- gallium(III) nitride [P6$_3$mc], Se_N at a perfect a-type screw dislocation in the basal plane, Burgers vector 1/3⟨11-20⟩, line along ⟨11-20⟩, core structure: shuffle set, in the middle of a six-membered ring, one defect per 12.7 Å of line: DFT-r2SCAN Se nearest-neighbour distance at the dislocation core (q = +1) 2.37 Å, net atomic charge of Se at the dislocation core from Löwdin population analysis, charge state +1 -0.02 e, distance from the dislocation core center to the most stable site, q = +1 1.4 Å, excess Voronoi volume of its most stable site in the clean dislocation core, for charge state +1 3.2 %